{"formula": "ScV3O9", "sg": "R32", "xc": "r2SCAN", "mass density [g cm⁻³]": 2.56, "energy relative to competing phases [meV atom⁻¹]": 24, "atomization energy per atom [eV per atom]": 6.12}
{"formula": "Ba3NbSb2NTe", "sg": "Pnma", "xc": "r2SCAN", "mass density [g cm⁻³]": 4.94, "energy relative to competing phases [meV atom⁻¹]": 205, "atomization energy per atom [eV per atom]": 4.36}
{"formula": "NaLi(N3)2", "sg": "C2/m", "xc": "r2SCAN+rVV10", "mass density [g cm⁻³]": 1.97, "atomization energy per atom [eV per atom]": 4.12}
{"formula": "Hf3Zr3IrAl2", "sg": "P-62m", "xc": "r2SCAN", "mass density [g cm⁻³]": 9.48, "atomization energy per atom [eV per atom]": 6.12, "DOS(E_F) [per eV per atom]": 1.024}
{"formula": "Co2CuGa2Ge", "sg": "Cmmm", "xc": "r2SCAN", "mass density [g cm⁻³]": 7.69, "energy relative to competing phases [meV atom⁻¹]": 57, "atomization energy per atom [eV per atom]": 3.90, "DOS(E_F) [per eV per atom]": 0.63}
{"formula": "RbCaN", "sg": "P4/nmm", "xc": "r2SCAN+rVV10", "mass density [g cm⁻³]": 3.58, "energy relative to competing phases [meV atom⁻¹]": 225, "atomization energy per atom [eV per atom]": 2.99}
{"formula": "PbZr(BO3)2", "sg": "R-3", "xc": "r2SCAN", "mass density [g cm⁻³]": 5.57, "energy relative to competing phases [meV atom⁻¹]": 6, "atomization energy per atom [eV per atom]": 6.50}
{"formula": "PbInSnTe3", "sg": "P3m1", "xc": "r2SCAN+rVV10", "mass density [g cm⁻³]": 7.19, "atomization energy per atom [eV per atom]": 3.15, "DOS(E_F) [per eV per atom]": 0.378}
{"formula": "TeO2", "sg": "Fdd2", "experiment": "TeO2 (P41212): cohesive energy 3.57 eV per atom (heats of formation); TeO2 (paratellurite, P41212): density 6 g/cm³ (293 K)", "xc": "r2SCAN", "mass density [g cm⁻³]": 5.53, "atomization energy per atom [eV per atom]": 3.69}
{"formula": "K2NbO3F", "sg": "I4mm", "xc": "PBEsol", "mass density [g cm⁻³]": 3.72}
{"formula": "WC-type MoC", "experiment": "density 8.65 g/cm³ (γ, hexagonal)", "xc": "r2SCANh", "mass density [g cm⁻³]": 8.76}
{"formula": "Hf2BBi", "sg": "P63/mmc", "xc": "r2SCAN", "mass density [g cm⁻³]": 12.46, "energy relative to competing phases [meV atom⁻¹]": -21, "atomization energy per atom [eV per atom]": 5.86, "DOS(E_F) [per eV per atom]": 0.47}
{"formula": "Ca2SnGeTe4", "sg": "Cm", "xc": "r2SCAN", "mass density [g cm⁻³]": 5.04, "energy relative to competing phases [meV atom⁻¹]": 27, "atomization energy per atom [eV per atom]": 3.57}
{"formula": "NaIO3", "sg": "Pnma", "experiment": "density 4.4 g/cm³ (orthorhombic)", "xc": "r2SCAN", "mass density [g cm⁻³]": 4.45, "energy relative to competing phases [meV atom⁻¹]": -95, "atomization energy per atom [eV per atom]": 3.13}
{"formula": "HfBe2H", "sg": "P-6m2", "xc": "rev-vdW-DF2", "mass density [g cm⁻³]": 8.36, "energy relative to competing phases [meV atom⁻¹]": 63, "DOS(E_F) [per eV per atom]": 0.24}
{"formula": "LiAs", "sg": "P21/c", "experiment": "density 3.77 g/cm³ (monoclinic, X-ray)", "xc": "r2SCAN", "mass density [g cm⁻³]": 3.76, "energy relative to competing phases [meV atom⁻¹]": -7, "atomization energy per atom [eV per atom]": 2.80}